Simulation summary

formula	space group	system	functional	remark	formation energy E_f [eV]
ZnAgPt₂	Pmmm	neutral Pt vacancy defect, under +1% of biaxial strain in the (100) plane ({100} on the underlying tetragonal axes), 32-atom cell, from the pure elements	r2SCAN	doubtful: it includes the strain energy of another functional's geometry	1.09
GaInSSe	P3m1	neutral Se vacancy defect (next to 3 Ga), 32-atom cell, from the pure elements	PET-OMat-S+D3(BJ) (machine-learned potential)	-	2.97
C11b NbSi2	I4/mmm	neutral Nb vacancy, 27-atom cell, Si-rich	PBE	doubtful: it includes the strain energy of another functional's geometry	3.24
GeSi3O8	P2/m	neutral Ge vacancy, 48-atom cell, from the pure elements	LDA	doubtful: it includes the strain energy of another functional's geometry	11.42
HfRuP	P31m	neutral P vacancy (next to 6 Hf and 3 Ru), 27-atom cell, from the pure elements	PBEsol	-	4.33
InAlPAs	R3m	neutral In-on-P antisite, 28-atom cell, from the pure elements	PBEsol	-	3.23
MoSi₃C₄	P3m1	neutral Si vacancy defect (site 1 of 3), 32-atom cell, from the pure elements	MACE-MPA-0 (machine-learned potential)	-	6.15
Al₈As₇Sb	Pm	neutral Al-on-As antisite defect (site 6 of 7), 32-atom cell, from the pure elements	PBEsol	-	3.55
Li8PbO6	R-3	neutral Li interstitial, 30-atom cell, from the pure elements	TPSS	doubtful: it includes the strain energy of another functional's geometry	-0.06
MgZnO2	R-3m	neutral Zn vacancy, under -1.6% of biaxial strain in the (0001) plane ({111} on the underlying cubic axes), 28-atom cell, from the pure elements	PBEsol	doubtful: it includes the strain energy of another functional's geometry	4.99
AlRh₃	P6₃/mmc	neutral Al-on-Rh antisite defect, 24-atom cell, Rh-rich	r2SCAN	-	0.73
tin(IV) sulfide	I-42d	neutral H interstitial, 30-atom cell, Sn-rich	PBE	-	0.86
Ga₂InN₃	P6₃mc	neutral Ga vacancy defect (site 1 of 2), 36-atom cell, from the pure elements	MACE-MPA-0+D3(BJ) (machine-learned potential)	-	6.98
Ni₃CoSi₈	Cmmm	neutral Si vacancy defect (next to 2 Co, 2 Ni and 6 Si), 24-atom cell, from the pure elements	MACE-MPA-0 (machine-learned potential)	-	1.19
Zn3SSeTe	P3m1	neutral S-on-Se antisite, 24-atom cell, from the pure elements	r2SCAN	doubtful: it includes the strain energy of another functional's geometry	-0.21
Ge₃Si	Cm	neutral Ge vacancy defect (site 1 of 9), 36-atom cell, Si-rich	PBE	-	2.39